Simulation summary

Calculations on an O atom (bonded to 1 In, 1 Ga and 1 Zn; 3.30 Å from the defect) at an O vacancy holding one H (charge -1; as H on metal; the missing O was bonded to 2 In and 2 Zn; nearest metals Zn at 1.8 Å, Zn at 1.9 Å, In at 2.4 Å, In at 3.1 Å and Zn at 3.5 Å) in amorphous phase of In-Ga-Zn-O with 2:1:3 cation stoichiometry with DFT (r2SCAN) (remark: such values missed their lab check; a learned potential made the glass; the structure isn't a minimum in HSE06; it may ionize in a larger cell; metals trap two of the electrons, and in HSE06 such forms are almost never as stable as charge +1) yield a NQCC C_Q for ¹⁷O of 3.01 MHz and an asymmetry parameter η of the electric field gradient tensor of 0.55. With HSE06 on r²SCAN geometries, we obtain for an O atom (bonded to 1 In and 2 Ga; 3.05 Å from the defect) at an O vacancy holding one H (charge +1; as H on metal; the missing O was bonded to 2 In and 1 Ga; nearest metals Ga at 1.9 Å, In at 2.7 Å, Ga at 3.0 Å, Ga at 3.2 Å and In at 3.2 Å) in amorphous oxide of In and Ga in the atomic ratio 1:2 (remark: such values missed their lab check; a learned potential made the glass) a NQCC C_Q for ¹⁷O of 4.22 MHz. With HSE06 on r²SCAN geometries, we obtain for an O atom (bonded to 2 In and 2 Zn at 1.92 to 2.21 Å) in amorphous phase of In-Ga-Zn-O with 1:1:4 cation stoichiometry (melt-quench model no. 6, without defects) (remark: such values missed their lab check; a learned potential made the glass) a NQCC C_Q for ¹⁷O of 2.02 MHz. Calculations on an O atom (bonded to 1 Ga and 2 Zn; 3.09 Å from the defect) at an O vacancy (charge 0; the missing O was bonded to 1 Ga and 3 Zn; nearest metals Zn at 1.4 Å, Zn at 1.8 Å, Zn at 1.9 Å, Ga at 3.0 Å and Zn at 3.4 Å) in amorphous Ga-Zn oxide (Ga:Zn = 1:5) with LAK on r²SCAN geometries (remark: such values missed their lab check; a learned potential made the glass; includes a lasting rearrangement of the glass) yield a NQCC C_Q for ¹⁷O of -4.22 MHz. Calculations on an O atom (bonded to 3 Ga and 1 Zn; 3.06 Å from the defect) at an O vacancy with one H 3.9 Å away (charge -1; as H on metal; the missing O was bonded to 2 Ga and 2 Zn; the metals nearest to the vacant site are Ga at 1.4 Å, Ga at 1.7 Å, Ga at 2.1 Å, Ga at 3.0 Å and Ga at 3.6 Å) in amorphous oxide of Ga and Zn in the atomic ratio 5:1 with LAK on r²SCAN geometries (remark: such values missed their lab check; a learned potential made the glass; metals trap two of the electrons) yield a NQCC C_Q for ¹⁷O of -1.88 MHz. With DFT (r2SCAN), we obtain for an O atom (bonded to 2 In and 1 Ga; 2.93 Å from the defect) at an O vacancy with one H 3.0 Å away (charge -1; as H on metal; the missing O was bonded to 2 Ga and 1 Zn; the metals nearest to the vacant site are Zn at 1.8 Å, In at 2.0 Å, In at 2.5 Å, Ga at 3.3 Å and Ga at 3.5 Å) in amorphous phase of In-Ga-Zn-O with 2:3:1 cation stoichiometry (remark: such values missed their lab check; a learned potential made the glass; metals trap two of the electrons, and in HSE06 such forms are almost never as stable as charge +1; includes a lasting rearrangement of the glass) a NQCC C_Q for ¹⁷O of 4.50 MHz and an asymmetry parameter η of the electric field gradient tensor of 0.52. With HSE06 on r²SCAN geometries, we obtain for an O atom (bonded to 2 In and 1 Ga at 1.86 to 2.09 Å) in amorphous phase of In-Ga-Zn-O with 3:2:1 cation stoichiometry (melt-quench model no. 6, without defects) (remark: such values missed their lab check; a learned potential made the glass) a NQCC C_Q for ¹⁷O of 5.21 MHz. With DFT (r2SCAN), we obtain for an O atom (bonded to 1 In and 3 Zn; 3.48 Å from the defect) at an O vacancy holding one H (charge +1; as H on metal; the missing O was bonded to 1 In and 3 Zn; nearest metals In at 1.8 Å, Zn at 2.1 Å, Zn at 2.2 Å, Zn at 2.2 Å and In at 3.3 Å) in amorphous oxide of In and Zn in the atomic ratio 1:3 (remark: such values missed their lab check; a learned potential made the glass) a NQCC C_Q for ¹⁷O of -2.38 MHz and an asymmetry parameter η of the electric field gradient tensor of 0.83.